First-principles data

rev-vdW-DF2 gives the band of the O-H stretch of OH bonded to Si (2 modes per cell) at the reacting site before the step O-H* + SiMe3(NC4H8) → O-SiMe2(NC4H8)* + CH4 on amorphous SiO2 slab bearing 4.1 OH per square nanometer of surface (1.5 nm² supercell) (remark: not checked against measurements; one small patch, and a learned potential made the glass) an IR intensity per cell with the field normal to the surface of 100 km/mol.